Computed values

Compound	Space group	Case	Method	Remark	Result
CuAg4	I4/mmm	neutral silver vacancy (V_Ag) (next to 8 Ag and 4 Cu), 25 atoms per supercell	r2SCAN+SOC	-	density of states within about 0.4 eV of the Fermi level 0.263 states/eV per atom
CsCo2Se2	I4/mmm	-	PBEsol+SOC	-	density of states within about 0.4 eV of the Fermi level 0.966 states/eV per atom
Y2PdCu3Ga4	C222	Zn substituting for Ga (site 3 of 3), 1 in 12	HISS	-	density of states within about 0.4 eV of the Fermi level 0.385 states/eV per atom
AgNi2Zr2	P4/mbm	aluminum dopant on a nickel site (Al_Ni), substituted fraction x = 1/12	HSEsol	-	density of states within about 0.4 eV of the Fermi level 0.587 states/eV per atom
L12 Ru3Nb	-	aluminum dopant on a niobium site (Al_Nb), x_Al = 12.5%	MS-B86bl	-	density of states within about 0.4 eV of the Fermi level 1.107 states/eV per atom
6H-BaFeO3	P63/mmc	Re substituting for Fe (site 1 of 2), 1 in 6	mBEEF	doubtful	density of states within about 0.4 eV of the Fermi level 0.206 states/eV per atom; spin polarisation near the Fermi level -94.66 %; net spin moment of the cell 19.01 μB; largest spin moment on one atom 3.978 μB
β-MoB2	R-3m	Cl substituting for B (site 2 of 2), 1 in 16	r2SCAN+SOC	-	density of states within about 0.4 eV of the Fermi level 0.273 states/eV per atom
Pt2Ir7La3	C2/m	cerium dopant on a lanthanum site (Ce_La) (16-fold site), substituted fraction x = 1/9	r2SCAN meta-GGA	-	density of states within about 0.4 eV of the Fermi level 0.767 states/eV per atom
alpha-elemental tin	Fd-3m	substitutional aluminum impurity (Al_Sn), x_Al = 6.25%	HSEsol	-	density of states within about 0.4 eV of the Fermi level 0.165 states/eV per atom
Cu2PS4	I-42m	-	HISS	doubtful: it relaxed to a cell whose proportions differ from the given one's by over 8%	density of states within about 0.4 eV of the Fermi level 0.482 states/eV per atom
Hf4S5Se2Te	Cm	-	DFT-LDA	doubtful: the average over energy may be far from the value at the Fermi level itself, and can even change the other way	density of states within about 0.4 eV of the Fermi level 0.150 states/eV per atom
BiLa14Mg	P4/mmm	neutral bismuth-on-lanthanum antisite (Bi_La) (site 4 of 5), 32 atoms per supercell	DFT (PBEsol)	-	density of states within about 0.4 eV of the Fermi level 1.350 states/eV per atom
Ta3TiMg3N8	R-3m	-	r2SCAN+SOC	-	density of states within about 0.4 eV of the Fermi level 0.168 states/eV per atom
TiPt8	I4/mmm	Au substituting for Pt (next to 11 Pt and 1 Ti), 12.5% Au	AM05	-	density of states within about 0.4 eV of the Fermi level 0.826 states/eV per atom
CuO	P42/mmc	F substituting for O, 12.5% F	DFT-LDA	-	density of states within about 0.4 eV of the Fermi level 0.597 states/eV per atom
PtIn2	Fm-3m	-	DFT (PBEsol)	-	density of states within about 0.4 eV of the Fermi level 0.416 states/eV per atom
V2TaTiO6	R3	neutral lithium at an interstitial site (Li_i), 40 atoms per supercell	DFT (PBEsol)	-	density of states within about 0.4 eV of the Fermi level 0.446 states/eV per atom; spin polarisation near the Fermi level 27.02 %; net spin moment of the cell 14.88 μB; largest spin moment on one atom 1.402 μB
AuRuNb6	Pm-3	neutral niobium vacancy (V_Nb), 32 atoms per supercell	BEEF-vdW	-	density of states within about 0.4 eV of the Fermi level 0.918 states/eV per atom
Ga3TiO6	R3	-	rVV10	-	density of states within about 0.4 eV of the Fermi level 0.348 states/eV per atom; spin polarisation near the Fermi level 89.22 %; largest spin moment on one atom 0.818 μB
AgMgCa4	P4/mmm	-	GAM	-	density of states within about 0.4 eV of the Fermi level 0.891 states/eV per atom
TiSn2PtS8	P2/m	neutral Pt interstitial, 24-atom cell	HSE06+D3(BJ)	-	density of states within about 0.4 eV of the Fermi level 0.023 states/eV per atom
Sc6Se2S3	C2/m	Cl substituting for S (site 2 of 2), 1 in 9	DFT (PBEsol)	-	density of states within about 0.4 eV of the Fermi level 0.540 states/eV per atom
Ba2YSnO6	Fm-3m	-	HISS	-	density of states within about 0.4 eV of the Fermi level 0.629 states/eV per atom; shear modulus (Hill average) 63.17 GPa; Young's modulus (Hill average) 164.9 GPa; elastic constant C11 262.6 GPa; elastic constant C12 80.75 GPa; elastic constant C44 49.32 GPa
PtFe4	I4/m	cobalt dopant on a platinum site (Co_Pt), substituted fraction x = 1/5	HSE06 hybrid DFT	-	density of states within about 0.4 eV of the Fermi level 0.311 states/eV per atom; spin polarisation near the Fermi level -27.73 %; net spin moment of the cell 63.06 μB; largest spin moment on one atom 3.160 μB
Zr3N2	R-3c	-	HSE06 hybrid DFT	-	density of states within about 0.4 eV of the Fermi level 0.355 states/eV per atom
SrAg2Si2	I4/mmm	Ba substituting for Sr, 1 in 5	DFT (PBEsol)	-	density of states within about 0.4 eV of the Fermi level 0.312 states/eV per atom
Ba3Fe2SnO9	P4/mmm	Cr substituting for Fe, 1 in 4	r2SCAN meta-GGA	doubtful: the run may have ended in a false, metastable or unconverged electronic or spin state	density of states within about 0.4 eV of the Fermi level 0.151 states/eV per atom; spin polarisation near the Fermi level 85.73 %; largest spin moment on one atom 3.802 μB
YCaSe2	P4/mmm	sulfur dopant on a selenium site (S_Se) (next to 4 Ca and 2 Y), x_S = 5%	r2SCAN meta-GGA	-	density of states within about 0.4 eV of the Fermi level 0.304 states/eV per atom
B2 cobalt monoaluminide	-	iron dopant on an aluminum site (Fe_Al), substituted fraction x = 1/16	MS-PBEl	-	density of states within about 0.4 eV of the Fermi level 0.383 states/eV per atom; spin polarisation near the Fermi level 43.33 %; net spin moment of the cell 6.513 μB; largest spin moment on one atom 2.944 μB
Ga6Ni2Ru3Co	I4mm	-	r2SCAN meta-GGA	-	density of states within about 0.4 eV of the Fermi level 0.417 states/eV per atom
CoPt2Ni2	R3m	neutral Pt vacancy (next to 3 Ni and 9 Pt), 35-atom cell	DFT (PBEsol)	-	density of states within about 0.4 eV of the Fermi level 1.353 states/eV per atom; spin polarisation near the Fermi level -53.10 %; net spin moment of the cell 25.76 μB; largest spin moment on one atom 1.903 μB
Rh5Sc2P2	P4/mmm	neutral interstitial rhodium (Rh_i), 36 atoms per supercell	r2SCAN meta-GGA	-	density of states within about 0.4 eV of the Fermi level 0.429 states/eV per atom